{"compound": "Mn3GaC", "space_group": "R-3m", "system": "Si substituting for Ga, 1 in 7", "method": "PBEsol", "N(E) within ~0.4 eV of EF [states/eV per atom]": 0.847, "spin polarisation in the vicinity of the Fermi level [%]": -26.35, "total spin magnetic moment of the cell [μ_B]": 26.01, "highest spin moment of any atom [μ_B]": 1.248}
{"compound": "VRh", "space_group": "P4/mmm", "system": "Mo substituting for V, 1 in 16", "method": "HISS", "N(E) within ~0.4 eV of EF [states/eV per atom]": 0.600}
{"compound": "CaCu2Zn2", "space_group": "I4/mmm, #139", "system": "Ag_Zn center, 1 in 10", "method": "vdW-DF", "N(E) within ~0.4 eV of EF [states/eV per atom]": 0.436}
{"compound": "Ru4IrNi2", "space_group": "P3m1, #156", "system": "Pt_Ru center (site 5 of 8), 12.5% Pt", "method": "AM05", "N(E) within ~0.4 eV of EF [states/eV per atom]": 1.237}